DFT results

Crystal; Symmetry; Case; Theory; Result
FeV2O6; C2/m; at a temperature of 600 K; r²SCAN+U; "median speed (heat carriers along the worst direction) 1.9 km/s; median lifetime (heat carriers along the worst direction) 0.82 ps"
Ba2GaNbO6; Fm-3m; -; r2SCAN meta-GGA; "mean phonon frequency (Ba) 120 cm-1; mean phonon frequency (Ga) 205 cm-1; mean phonon frequency (Nb) 259 cm-1; mean phonon frequency (O) 397 cm-1"